DFT results

## P4S5 [P21/m]
r²SCAN+D3(BJ) results
remark: doubtful
hole effective mass (harmonic mean over directions): 1.545 mₑ

## TlNaTe2 [I-4m2]
PBE+SOC results
remark: doubtful: it includes the strain energy of another functional's geometry
ΔHf: -0.29 eV/atom

## Hf3Ti3Al6C10 [P-3m1], on the lattice of Hf3V3Al6C10
AM05 results
density of electronic states g(E) within roughly 0.4 eV on either side of the Fermi level: 0.120 states/eV per atom

## Ru21V2B6 [Fm-3m]
DFT-PBE results
net spin moment: 0.00 μB per atom

## indium(III) fluoride [Pm-3m], -3.6% biaxial (001) strain at constant perpendicular cell length
HSE06@PBE results
theoretical lowest direct bandgap: 7.285 eV
measured: unstrained InF3 (R-3c): band gap 8.2 eV

## ordered Sc0.25Al0.75N [P3m1], 4 GPa
DFT-PBEsol results
theoretical lowest direct bandgap: 2.989 eV

## hcp hafnium metal, under uniaxial strain of +2% in the [11-20] direction
DFT (LDA) results
density of electronic states g(E) within roughly 0.2 eV on either side of the Fermi level: 0.844 states/eV per atom
Fermi velocity averaged over the Fermi surface: 3.787 10⁵ m/s

## SnF2Br2 [Cmmm]
PBE+D3(BJ) results
atomic volume: 28.3 Å3/atom